monoclinic BiSbTe3 in P2/m, Ru at the Sb position, alloy with an ordered atomic arrangement by HSE06 => shortest Ru–Te bond length, q = 0 2.68 angstrom, magnitude of the Ru displacement from its lattice site for defect charge 0 0.22 angstrom, shortest Ru–Te bond length, q = -1 2.68 angstrom, magnitude of the Ru displacement from its lattice site for defect charge -1 0.25 angstrom